a-InGaZnO4 (cooling rate 270 K/ps), O atom (bonded to 2 In and 1 Ga; 3.96 Å from the defect) at interstitial H (charge -1; as H on metal; nearest metals In at 1.8 Å, Zn at 2.0 Å, Zn at 2.5 Å, Ga at 3.2 Å and Zn at 3.2 Å) | HSE06 on r2SCAN geometries (remark: such values missed their lab check; a learned potential made the glass; usually not the lowest form at this charge; includes a lasting rearrangement of the glass) | quadrupole coupling C_Q of ¹⁷O 5.82 MHz
glassy In2O3, O atom (bonded to 3 In; 3.14 Å from the defect) at interstitial H (charge -1; as a hydroxyl; nearest metals In at 2.7 Å, In at 2.9 Å, In at 2.9 Å, In at 3.0 Å and In at 3.2 Å) | HSE06 on r2SCAN geometries (remark: such values missed their lab check; a learned potential made the glass; the structure isn't a minimum in HSE06; it may ionize in a larger cell; metals trap two of the electrons, and in HSE06 such forms are almost never as stable as charge +1; includes a lasting rearrangement of the glass) | quadrupole coupling C_Q of ¹⁷O 4.40 MHz
amorphous indium gallium oxide with an atomic In:Ga ratio of 1:1, O atom (bonded to 4 In; 2.68 Å from the defect) at an O vacancy holding two H (charge 0; as two H on metals; the missing O was bonded to 1 In and 2 Ga; nearest metals Ga at 1.8 Å, In at 2.1 Å, Ga at 2.9 Å, Ga at 3.0 Å and Ga at 3.3 Å) | LAK on r2SCAN geometries (remark: such values missed their lab check; a learned potential made the glass; includes a lasting rearrangement of the glass) | quadrupole coupling C_Q of ¹⁷O -1.87 MHz
amorphous gallium zinc oxide with an atomic Ga:Zn ratio of 2:1, O atom (bonded to 1 Ga and 2 Zn; 3.88 Å from the defect) at interstitial H (charge -1; as a hydroxyl; nearest metals Zn at 2.6 Å, Zn at 2.6 Å, Zn at 2.6 Å, Zn at 2.7 Å and Zn at 2.7 Å) | LAK on r2SCAN geometries (remark: such values missed their lab check; a learned potential made the glass; metals trap two of the electrons, and in HSE06 such forms are almost never as stable as charge +1; includes a lasting rearrangement of the glass) | quadrupole coupling C_Q of ¹⁷O 5.09 MHz
amorphous In-Ga-Zn-O (In:Ga:Zn = 3:1:2), O atom (bonded to 2 In, 1 Ga and 1 Zn; 2.92 Å from the defect) at interstitial H (charge -1; as a hydroxyl; nearest metals In at 2.7 Å, In at 2.8 Å, In at 2.8 Å, Ga at 2.9 Å and Zn at 3.3 Å) | DFT-r2SCAN (remark: such values missed their lab check; a learned potential made the glass; it may ionize in a larger cell; metals trap two of the electrons, and in HSE06 such forms are almost never as stable as charge +1) | quadrupole coupling C_Q of ¹⁷O -2.47 MHz | field-gradient asymmetry η 0.38
amorphous In-Ga-Zn-O (In:Ga:Zn = 5:1:3), O atom (bonded to 2 In and 2 Zn; 3.12 Å from the defect) at an O vacancy holding one H (charge +1; as H on metal; the missing O was bonded to 1 Ga and 2 Zn; nearest metals Ga at 1.8 Å, Zn at 2.0 Å, Zn at 2.3 Å, Zn at 2.9 Å and Zn at 3.2 Å) | LAK on r2SCAN geometries (remark: such values missed their lab check; a learned potential made the glass) | quadrupole coupling C_Q of ¹⁷O -2.57 MHz
amorphous indium zinc oxide with an atomic In:Zn ratio of 1:5, O atom (bonded to 1 In and 3 Zn at 1.93 to 2.12 Å), defect-free, quenched sample 2 | r2SCAN with semicore states (remark: such values missed their lab check; a learned potential made the glass) | quadrupole coupling C_Q of ¹⁷O -1.23 MHz
amorphous In-Ga-Zn-O (In:Ga:Zn = 2:1:2), O atom (bonded to 3 In and 1 Zn; 2.92 Å from the defect) at an O vacancy holding one H (charge -1; as H on metal; the missing O was bonded to 2 Ga and 1 Zn; nearest metals Zn at 1.7 Å, Ga at 1.8 Å, Ga at 2.6 Å, Zn at 2.9 Å and In at 3.2 Å) | HSE06 on r2SCAN geometries (remark: such values missed their lab check; a learned potential made the glass; it may ionize in a larger cell; metals trap two of the electrons, and in HSE06 such forms are almost never as stable as charge +1; includes a lasting rearrangement of the glass) | quadrupole coupling C_Q of ¹⁷O 4.28 MHz
amorphous In-Ga-Zn-O (In:Ga:Zn = 2:1:1), O atom (bonded to 2 In and 1 Ga at 1.82 to 2.08 Å), defect-free, quenched sample 4 | DFT-r2SCAN (remark: such values missed their lab check; a learned potential made the glass) | quadrupole coupling C_Q of ¹⁷O 3.66 MHz | field-gradient asymmetry η 0.87
amorphous indium zinc oxide with an atomic In:Zn ratio of 1:2, O atom (bonded to 2 In and 2 Zn; 2.62 Å from the defect) at interstitial H (charge -1; as a hydroxyl; nearest metals Zn at 2.5 Å, Zn at 2.5 Å, Zn at 2.6 Å, Zn at 2.6 Å and In at 2.7 Å) | LAK on r2SCAN geometries (remark: such values missed their lab check; a learned potential made the glass; it may ionize in a larger cell; metals trap two of the electrons, and in HSE06 such forms are almost never as stable as charge +1; the sign means little, as η is near 1) | quadrupole coupling C_Q of ¹⁷O 1.44 MHz
amorphous In-Ga-Zn-O (In:Ga:Zn = 4:2:3), O atom (bonded to 2 In and 1 Zn at 1.91 to 2.06 Å), defect-free, quenched sample 3 | r2SCAN with semicore states (remark: such values missed their lab check; a learned potential made the glass) | quadrupole coupling C_Q of ¹⁷O 4.82 MHz
amorphous indium zinc oxide with an atomic In:Zn ratio of 1:1, O atom (bonded to 4 In at 2.08 to 2.33 Å), defect-free, quenched sample 4 | DFT-r2SCAN (remark: such values missed their lab check; a learned potential made the glass) | quadrupole coupling C_Q of ¹⁷O -2.26 MHz | field-gradient asymmetry η 0.59